At the transition-state theory on rev-vdW-DF2//r2SCAN+rVV10 (no better than guessing on published processes) level, the initial uptake of bis(ethylcyclopentadienyl)ruthenium after the inhibitor bis(dimethylamino)dimethylsilane (100 Pa; a layer with a one-molecule gap in each cell wherever it stays) on unterminated Ru(0001) vs. β-Si3N4(0001) functionalized with OH at 6.0/nm² and NH at 6.0/nm² (P_prec = 10 Pa) (remark: this method missed its lab check on sticking probabilities; first steps on ideal surfaces, not a film's selectivity; the slab has a lower form; this approach missed its lab check on selectivity; uptake on Ru(0001) may be too high; uptake on hydroxylated Si3N4 is rough) shows a log10(rate on Ru(0001) / rate on hydroxylated Si3N4) at 150 °C of 22.0, a log10(rate on Ru(0001) / rate on hydroxylated Si3N4) at 250 °C of 17.4 and a log10(rate on Ru(0001) / rate on hydroxylated Si3N4) at 350 °C of 13.9.